With r2SCAN, we obtain for LaSc<sub>3</sub>Pt<sub>2</sub> (space group Pmc2<sub>1</sub>, orthorhombic) a calculated band gap with SOC of 0.00 eV.
With r2SCAN, we obtain for ScHfZn<sub>2</sub> (space group P4/mmm, tetragonal) an absolute value of the spin moment μ<sub>S</sub> at the Sc site (SOC included) of 0.17 Bohr magnetons and an absolute value of the spin moment μ<sub>S</sub> at the Hf site (SOC included) of 0.15 Bohr magnetons.
With r2SCAN, we obtain for Ti4ZnInO2 (space group P-6m2) a per-atom electron population of the occupied In(5p) states of 2.3, an In 5p-band center vs. E<sub>F</sub> (occupied states) of -3.66 eV, a per-atom electron population of the occupied O(2p) states of 4.9 and an O 2p-band center vs. E<sub>F</sub> (occupied states) of -8.06 eV.
Calculations on C<sub>5</sub>H<sub>6</sub>N<sub>2</sub>O<sub>2</sub>S (space group P-1, triclinic) with r²SCAN+rVV10 shifted to the HSE06 gap yield a refractive index at 589 nm for light polarized at 41° to a of 1.57, a n (λ = 589 nm, E at 34° to c) of 1.87 and a refractive index for 589 nm light polarised at an angle of 44° to the b-axis of 1.92.
With r2SCAN, we obtain for Ba<sub>4</sub>Mg<sub>3</sub>In<sub>2</sub> (space group C2/m, monoclinic) an elastic constant C<sub>44</sub> of 15.6 GPa, an elastic constant C<sub>55</sub> of 9.5 GPa, an elastic constant C<sub>66</sub> of 14.5 GPa, an elastic constant C<sub>15</sub> of 1.7 GPa, an elastic constant C<sub>25</sub> of -1.5 GPa and an elastic constant C<sub>35</sub> of 0.9 GPa.
Calculations on Nb<sub>5</sub>Mo<sub>4</sub>Ni (space group P4/mmm, tetragonal) with r2SCAN yield a shortest Nb–Ni distance of 2.72 Å and a shortest Nb–Mo distance of 2.74 Å.
Calculations on Rb<sub>2</sub>CO<sub>3</sub> (space group P2<sub>1</sub>/c, monoclinic) with r2SCAN yield an EFG tensor eigenvalue V<sub>zz</sub> for C of 3.06 ×10²¹ V/m² and a (V<sub>xx</sub> − V<sub>yy</sub>)/V<sub>zz</sub> at the C site of 0.03.
Calculations on Ba<sub>6</sub>Er<sub>2</sub>Ga<sub>4</sub>O<sub>15</sub> (space group P2/c, monoclinic) with r2SCAN yield an average Bader charge of Ba of 1.57 e, an average Bader charge of Er of 2.18 e, an average Bader charge of Ga of 1.85 e and an average Bader charge of O of -1.41 e.
With r²SCAN+U, we obtain for Mn<sub>5</sub>OF<sub>11</sub> (space group P1, triclinic) an average Bader charge of Mn of 1.87 e, an average Bader charge of O of -1.08 e and an average Bader charge of F of -0.75 e.
Calculations on MnFe4Al3 (space group P4/mmm) with r2SCAN yield an average interband ε₂ between 800 and 2500 nm of 43.
Calculations on NbMnCaSrO6 (space group #119) with r²SCAN+U yield a m<sub>h</sub> (∥ ab) of 1.9 m_e and a m*<sub>h</sub>,∥c of 0.32 m_e.
Calculations on Ta4GeB (space group P4/mcc) with r2SCAN yield an interband ε<sub>2</sub> at 0.5 eV of 43, an interband ε<sub>2</sub> at 0.75 eV of 36, an interband ε<sub>2</sub> at 1 eV of 33, an interband ε<sub>2</sub> at 1.25 eV of 26, an interband ε<sub>2</sub> at 1.5 eV of 25 and an interband ε<sub>2</sub> at 2 eV of 24.